DFT results

diamond cubic Si (space group Fd-3m), Zn on Si's site next to interstitial H, charge 0, spin 1/2, about C1 symmetry, nucleus: Zn with 1 H at 1.75 Å and 3 Si at 2.33 to 2.39 Å, part of the defect, 2.39 Å from the atom with the most spin by r2SCAN on HSE06 geometries (remark: probably depends on the cell's size) → net unpaired spin inside the atomic Voronoi polyhedron 0.087 electrons
Si2N2O (space group Cmc21), Cu on Si's site, charge -1, spin 1, about C1 symmetry, nucleus: Cu with 1 O at 1.82 Å and 3 N at 1.87 to 1.91 Å, part of the defect and with the most spin by r2SCAN on HSE06 geometries → net unpaired spin inside the atomic Voronoi polyhedron 0.929 electrons
4H-SiC (space group No. 186), V(Si) defect, 4H polytype, charge -3, spin 1/2, on the quasi-cubic site of Si, about Cs symmetry, nucleus: C with 4 Si at 1.87 to 1.91 Å, 3.15 Å from the atom with the most spin by PBEsol on HSE06 geometries (remark: a mean over unlike nuclei or directions) → net unpaired spin inside the atomic Voronoi polyhedron 0.023 electrons
β-Si3N4, Si(i) defect, charge +3, spin 1/2, about Cs symmetry, nucleus: Si with 4 N at 1.64 to 1.81 Å and 2 Si at 2.44 to 2.46 Å, part of the defect, 2.46 Å from the atom with the most spin by HSE06 → net unpaired spin inside the atomic Voronoi polyhedron 0.004 electrons, Nd↑ − Nd↓ in the atom's PAW sphere 0.002 electrons
ferroelectric orthorhombic HfO2, V(O) defect, charge -1, spin 1/2, on the O site with 4 Hf at a mean 2.18 Å, about C1 symmetry, nucleus: Hf with 7 O at 2.03 to 2.26 Å, 5.86 Å from the atom with the most spin by HSE06 (remark: the electron may be partly the host's own) → net unpaired spin inside the atomic Voronoi polyhedron 0.004 electrons, Nd↑ − Nd↓ in the atom's PAW sphere 0.003 electrons
zinc-blende SiGe (space group F-43m), vacancy of Ge next to a vacancy of Si, an ordered alloy, charge -1, spin 1/2, about C1 symmetry, nucleus: Ge with 4 Si at 2.41 to 2.60 Å, 5.32 Å from the atom with the most spin by r2SCAN on HSE06 geometries (remark: the ground state is unsure; sensitive to the k-mesh) → net unpaired spin inside the atomic Voronoi polyhedron 0.032 electrons
alpha-quartz SiO2 (space group P3221), P on Si's site next to interstitial H, charge +1, spin 1/2, about C1 symmetry, nucleus: P with 3 O at 1.51 to 1.55 Å, part of the defect and with the most spin by HSE06 (remark: this charge is never the stable one) → net unpaired spin inside the atomic Voronoi polyhedron 0.601 electrons, net s-electron spin within the atom's projector augmented-wave sphere 0.121 electrons, atomic p spin population ρp (PAW sphere) 0.243 electrons, Nd↑ − Nd↓ in the atom's PAW sphere 0.042 electrons
zircon-type HfSiO4, V(Hf) defect, charge +2, spin 1, about C2 symmetry, nucleus: Hf with 8 O at 2.04 to 2.39 Å, 2.34 Å from the atom with the most spin, mean of 2 alike by r2SCAN on HSE06 geometries (remark: the state is in doubt) → net unpaired spin inside the atomic Voronoi polyhedron -0.010 electrons
sapphire (Al2O3), Zr(Al) defect, charge -1, spin 1, about C3 symmetry, nucleus: Al with 6 O at 1.84 to 1.97 Å, 4.76 Å from the atom with the most spin, mean of 3 alike by PBEsol on HSE06 geometries → net unpaired spin inside the atomic Voronoi polyhedron 0.003 electrons
c-In2O3, F(O)-V(In) associate, charge -1, spin 1/2, on the In site with 6 O at a mean 2.19 Å, about C1 symmetry, nucleus: F with 3 In at 2.21 to 2.31 Å, part of the defect, 4.61 Å from the atom with the most spin by HSE06 (remark: this charge is never the stable one) → net unpaired spin inside the atomic Voronoi polyhedron 0.000 electrons
C (space group No. 227), C(i)-H(i) associate, charge 0, spin 1/2, about Cs symmetry, nucleus: C with 4 C at 1.42 to 1.61 Å, 1.42 Å from the atom with the most spin by r2SCAN on HSE06 geometries → net unpaired spin inside the atomic Voronoi polyhedron -0.008 electrons
alpha-GaN, Fe(i) defect, charge +1, spin 3/2, about C3v symmetry, nucleus: Fe with 3 N at 2.11 Å and 6 Ga at 2.29 to 2.53 Å, part of the defect and with the most spin by r2SCAN on HSE06 geometries → net unpaired spin inside the atomic Voronoi polyhedron 2.724 electrons
ordered Hf0.5Zr0.5O2 (space group No. 7), H(i) defect, polar orthorhombic phase, Hf and Zr in alternate (001) planes, charge 0, spin 1/2, about C1 symmetry, nucleus: Hf with 7 O at 2.04 to 2.31 Å and 1 H at 2.41 Å, 3.37 Å from the atom with the most spin by HSE06 (remark: this charge is never the stable one) → net unpaired spin inside the atomic Voronoi polyhedron 0.039 electrons, Nd↑ − Nd↓ in the atom's PAW sphere 0.037 electrons